DFT-HSE06 predicts that B on Si's site in beta-Si3N4 (P63/m) (charge 0, spin 1/2, about Cs symmetry, nucleus: Si with 4 N at 1.73 to 1.74 Å, 3.41 Å from the atom with the most spin, mean of 4 alike) has a site spin magnetisation (Voronoi-cell integration) of 0.000 electrons, a p-projected spin magnetization within the atom's PAW sphere of -0.001 electrons and a d-orbital spin population in the atom's PAW sphere of 0.001 electrons.

DFT-HSE06 gives substitutional Re (Re_Si) in Si (charge +1, spin 1, about Td symmetry, nucleus: Re with 4 Si at 2.41 Å, part of the defect and with the most spin) (remark: a mean over unlike nuclei or directions) a site spin magnetisation (Voronoi-cell integration) of 1.716 electrons, a local s-channel spin population (PAW-sphere projection) of 0.027 electrons, a p-projected spin magnetization within the atom's PAW sphere of 0.003 electrons and a d-orbital spin population in the atom's PAW sphere of 1.511 electrons.

DFT-HSE06 predicts that a F atom occupying an O lattice site (F_O) in polar orthorhombic HfO2 (Pca21) (charge 0, spin 1/2, on the O site with 3 Hf at a mean 2.10 Å, about C1 symmetry, nucleus: Hf with 7 O at 2.03 to 2.27 Å, 5.77 Å from the atom with the most spin) (remark: this charge is never the stable one; the electron may be partly the host's own) has a site spin magnetisation (Voronoi-cell integration) of 0.004 electrons and a d-orbital spin population in the atom's PAW sphere of 0.003 electrons.

PBEsol on HSE06 geometries predicts that Au on Si's site in alpha-quartz SiO2 (P3221) (charge +1, spin 1, about C1 symmetry, nucleus: Si with 4 O at 1.60 to 1.67 Å, 3.2 Å from the atom with the most spin, mean of 2 alike) has a site spin magnetisation (Voronoi-cell integration) of -0.002 electrons.

r²SCAN on HSE06 geometries gives a Ni atom occupying a Si lattice site (Ni_Si) in 4H-SiC (4H polytype, charge -2, spin 1, on the hexagonal site of Si, about C3v symmetry, nucleus: Ni with 4 C at 2.01 to 2.03 Å, part of the defect and with the most spin) a site spin magnetisation (Voronoi-cell integration) of 1.372 electrons.